Computed values

a regular As-As bond with added Cl near the interface of Al2O3 on As-terminated In0.5Ga0.5As(001), 1.2 Å into the In0.5Ga0.5As from interface 1, the upper As-terminated (001) face of In0.5Ga0.5As against Al2O3 / DFT-HSE06 (remark: one site in one model; one charge is only metastable; includes a wider rearrangement of the stack; this method missed its lab check) / ε(+2/+1) − E_VBM, In₀.₅Ga₀.₅As -0.26 eV
H interstitial near where pseudomorphic In₀.₅Ga₀.₅As meets the (001) face of InP, 3.4 Å into InP from interface 1, bonded to 1 P in charge state +1 and to 1 In in charge state -1 / HISS (remark: one site in one model; a metastable level in HSE06; its depth differs with its charge; the same calculation in HSE06 missed its lab check) / ε(0/-1) − E_VBM, In₀.₅Ga₀.₅As 0.70 eV